Computed values

r2SCAN+rVV10//rev-vdW-DF2 predicts that *AlFI → *AlF + *I on the Al/Ir-terminated IrAl(110) facet (remark: the same calculation in rev-vdW-DF2 missed its lab check; DFT didn't follow the whole path) has an ETS − EIS, with the adsorbed reactant as initial state of 0.09 eV.